Within PBEsol ΔSCF on r²SCAN+rVV10 geometries, an I atom (bonded to H, and to Ir of the surface; donating an H bond to O) of intact adsorbed HI on p(2×2)-O/Ir(111) (0.25 ML, fcc hollow) (coverage = 0.98/nm2) (remark: not checked against measurements; at best metastable, as a reacted form is lower) is found to have a chemical shift of the iodine 3d5/2 binding energy relative to iodine bonded to hydrogen in HI vapour, corrected by adding the work function of the adsorbate-free surface of -1.23 eV. An I atom (bonded to 3 Cu of the surface) of reacted HI (split into I (on Cu) and H (on Cu)) on bare Cu(111) (coverage 1.14 per nm²) was studied in RPBE ΔSCF on r²SCAN+rVV10 geometries (remark: not checked against measurements; other products may be lower), where its chemical shift of the iodine 3d5/2 binding energy relative to iodine bonded to hydrogen in HI vapour, corrected by adding the work function of the adsorbate-free surface equals -3.46 eV. Within HSE06 ΔSCF on r²SCAN+rVV10 geometries, an I atom (bonded to Hf; one of 4 alike) of intact adsorbed HfI4 on amorphous SiO2 with 4.1 Si-CH3 per nm² (coverage 0.69 per nm²) (remark: not checked against measurements; one small patch, and a learned potential made the glass; at best metastable, as a reacted form is lower) is found to have an E<sub>B</sub>(I 3d5/2) − E<sub>B</sub>(I 3d5/2, I bonded to Hf in HfI<sub>4</sub> gas) of -2.52 eV. Within PBEsol ΔSCF on r²SCAN+rVV10 geometries, an I atom (bonded to Hf of the surface; accepting an H bond from O) of reacted HI (split into I (on Hf) and H (on O)) on amorphous HfO<sub>2</sub> bearing 6.7 OH groups per square nanometer (coverage = 0.84/nm2) (remark: not checked against measurements; one small patch, and a learned potential made the glass; other products may be lower) is found to have an E<sub>B</sub>(I 3d5/2) − E<sub>B</sub>(I 3d5/2, I bonded to H in HI gas) of -4.61 eV. Within PBEsol ΔSCF on r²SCAN+rVV10 geometries, an I atom (bonded to 3 W of the surface; one of 2 alike) of reacted SiH2I2 (split into SiH2 (on W) and 2 × I (on W)) on adsorbate-free W(110) (coverage = 0.88/nm2) (remark: not checked against measurements; other products may be lower) is found to have a chemical shift of the iodine 3d5/2 binding energy relative to iodine bonded to silicon in SiH<sub>2</sub>I<sub>2</sub> vapour, corrected by adding the work function of the adsorbate-free surface of -1.36 eV. An I atom (bonded to Hf; one of 4 alike) of intact adsorbed HfI4 on amorphous Si<sub>3</sub>N<sub>4</sub> surface with 4.3 NH<sub>2</sub> and 4.3 NH groups per nm² (coverage = 0.86/nm2) was studied in PBEsol ΔSCF on r²SCAN+rVV10 geometries (remark: not checked against measurements; one small patch, and a learned potential made the glass; the surface is metastable, as it has a lower form; at best metastable, as a reacted form is lower), where its E<sub>B</sub>(I 3d5/2) − E<sub>B</sub>(I 3d5/2, I bonded to Hf in HfI<sub>4</sub> gas) equals -3.25 eV. An I atom (bonded to Si) of intact adsorbed SiH2I2 on clean CoSi<sub>2</sub>(111) with the surface stacking sequence Si/Co/Si (coverage = 0.91/nm2) was studied in r²SCAN ΔSCF on r²SCAN+rVV10 geometries (remark: not checked against measurements; at best metastable, as a reacted form is lower), where its chemical shift of the iodine 3d5/2 binding energy relative to iodine bonded to silicon in SiH<sub>2</sub>I<sub>2</sub> vapour, corrected by adding the work function of the adsorbate-free surface equals -0.98 eV, its I 3d5/2 XPS shift due to initial-state effects, relative to Si-bound I in SiH<sub>2</sub>I<sub>2</sub> vapor, after adding the work function of the surface without adsorbate equals 1.01 eV and its final-state term of ΔBE(I 3d5/2) vs. I bonded to Si in gas-phase SiH<sub>2</sub>I<sub>2</sub>, after adding the work function Φ of the adsorbate-free surface equals -1.99 eV. An I atom (no bond to the surface; accepting 3 H bonds from O) of reacted HI (split into I (with no bond to the surface) and H (on O)) on hydroxylated (0001) surface of α-Al<sub>2</sub>O<sub>3</sub> with a bridging OH density of 15.3 nm⁻² (coverage = 0.73/nm2) was studied in HSE06 ΔSCF on r²SCAN+rVV10 geometries (remark: not checked against measurements; other products may be lower), where its E<sub>B</sub>(I 3d5/2) − E<sub>B</sub>(I 3d5/2, I bonded to H in HI gas) equals -4.95 eV. Within r²SCAN ΔSCF on r²SCAN+rVV10 geometries, an I atom (bonded to Hf, and to Ti of the surface; one of 4 alike) of intact adsorbed HfI4 on clean C54 TiSi<sub>2</sub>(001) surface (coverage = 0.64/nm2) (remark: not checked against measurements; the thin slab distorts; the surface is metastable, as it has a lower form) is found to have a chemical shift of the iodine 3d5/2 binding energy relative to iodine bonded to hafnium in HfI<sub>4</sub> vapour, corrected by adding the work function of the adsorbate-free surface of -2.82 eV, an I 3d5/2 XPS shift due to initial-state effects, relative to Hf-bound I in HfI<sub>4</sub> vapor, after adding the work function of the surface without adsorbate of -0.74 eV and a final-state term of ΔBE(I 3d5/2) vs. I bonded to Hf in gas-phase HfI<sub>4</sub>, after adding the work function Φ of the adsorbate-free surface of -2.08 eV. Within r²SCAN ΔSCF on r²SCAN+rVV10 geometries, an I atom (in H2ISi; bonded to Si, and to Ge of the surface) of reacted SiH2I2 (split into H2ISi (on Ge) and I (on Ge)) on pristine p(2×2)-reconstructed Ge(100) with buckled dimers (coverage = 0.78/nm2) (remark: not checked against measurements; other products may be lower) is found to have an E<sub>B</sub>(I 3d5/2) − E<sub>B</sub>(I 3d5/2, I bonded to Si in SiH<sub>2</sub>I<sub>2</sub> gas) of -1.30 eV, an I 3d5/2 XPS shift due to initial-state effects, relative to Si-bound I in SiH<sub>2</sub>I<sub>2</sub> vapor of 0.94 eV and a final-state contribution to the I 3d5/2 core-level shift relative to I bonded to Si in gas-phase SiH<sub>2</sub>I<sub>2</sub> of -2.24 eV. An I atom (bonded to 3 Rh of the surface; one of 3 alike) of reacted SiI4 (split into ISi (on Rh) and 3 × I (on Rh)) on adsorbate-free Rh(111) (coverage = 1.01/nm2) was studied in r²SCAN ΔSCF on r²SCAN+rVV10 geometries (remark: not checked against measurements; other products may be lower), where its chemical shift of the iodine 3d5/2 binding energy relative to iodine bonded to silicon in SiI<sub>4</sub> vapour, corrected by adding the work function of the adsorbate-free surface equals -1.70 eV, its I 3d5/2 XPS shift due to initial-state effects, relative to Si-bound I in SiI<sub>4</sub> vapor, after adding the work function of the surface without adsorbate equals 1.15 eV and its final-state term of ΔBE(I 3d5/2) vs. I bonded to Si in gas-phase SiI<sub>4</sub>, after adding the work function Φ of the adsorbate-free surface equals -2.85 eV. An I atom (bonded to Si of the surface) of intact adsorbed SiH2I2 on bare, unpassivated NiSi(010) (space group No. 62, Pnma setting, b shortest) (coverage = 0.89/nm2) was studied in r²SCAN ΔSCF on r²SCAN+rVV10 geometries (remark: not checked against measurements; the thin slab distorts; the surface is metastable, as it has a lower form; partly dissociated, with a bond stretched by over 18%; at best metastable, as a reacted form is lower), where its chemical shift of the iodine 3d5/2 binding energy relative to iodine bonded to silicon in SiH<sub>2</sub>I<sub>2</sub> vapour, corrected by adding the work function of the adsorbate-free surface equals -2.26 eV, its I 3d5/2 XPS shift due to initial-state effects, relative to Si-bound I in SiH<sub>2</sub>I<sub>2</sub> vapor, after adding the work function of the surface without adsorbate equals 0.44 eV and its final-state term of ΔBE(I 3d5/2) vs. I bonded to Si in gas-phase SiH<sub>2</sub>I<sub>2</sub>, after adding the work function Φ of the adsorbate-free surface equals -2.70 eV. An I atom (bonded to 3 Ru of the surface; one of 3 alike) of reacted TiI4 (split into ITi (on O and Ru) and 3 × I (on Ru)) on O(2×2)/Ru(0001) surface with hcp-site O at 1/4 ML coverage (coverage = 0.99/nm2) was studied in r²SCAN ΔSCF on r²SCAN+rVV10 geometries (remark: not checked against measurements; other products may be lower), where its core-level I 3d5/2 binding-energy shift (relative to I bonded to Ti in gaseous titanium tetraiodide, after adding the adsorbate-free surface's work function) equals -1.28 eV, its initial-state part of the I 3d5/2 shift (relative to I bonded to Ti in gaseous titanium tetraiodide, after adding the adsorbate-free surface's work function) equals 1.17 eV and its final-state (screening) part of the I 3d5/2 shift (relative to I bonded to Ti in gaseous titanium tetraiodide, after adding the adsorbate-free surface's work function) equals -2.45 eV. Within PBEsol ΔSCF on r²SCAN+rVV10 geometries, an I atom (bonded to Si; accepting 2 H bonds from O) of intact adsorbed SiH2I2 on amorphous InGaZnO<sub>4</sub> bearing 6.9 OH groups per square nanometer (coverage = 0.86/nm2) (remark: not checked against measurements; one small patch, and a learned potential made the glass; the surface is metastable, as it has a lower form; at best metastable, as a reacted form is lower) is found to have an E<sub>B</sub>(I 3d5/2) − E<sub>B</sub>(I 3d5/2, I bonded to Si in SiH<sub>2</sub>I<sub>2</sub> gas) of -2.52 eV.